FrY2F7 [Cmmm, orthorhombic], O_F center (site 2 of 3), 1 out of 21
functional: DFT-HSE06
a: 7.012 Å
b-axis lattice constant: 11.71 Å
length of lattice vector c: 4.440 Å
mean distance between the dopant and its 2 nearest neighbours: 2.281 Å
relative change in volume per atom: 0.528 %